When the reaction N-H* + SiH2(NHtBu)2 → N-SiH2(NHtBu)* + tBuNH2 (first ligand exchange) on β-Si3N4(0001) with 6.0 NH2 and 6.0 NH per nm² (1.50 nm² cell) is calculated with r2SCAN+rVV10, the length of the newly formed Si-N bond in the product is 1.70 Å.
When the reaction HCl(g) → HCl(surface, split or whole) on amorphous Al2O3 with 7.2 HCl nm⁻² adsorbed on the clean surface (1.11 nm² surface cell) is calculated with HSE06//r2SCAN+rVV10 (remark: not checked against measurements; a rebuilt layer, which a real surface needn't reach; one patch of a glass that a learned potential made), the average reaction energy from zero to this coverage is -1.09 eV and the avg. reaction energy, initial coverage 5.4 nm⁻², final coverage as stated is -0.61 eV.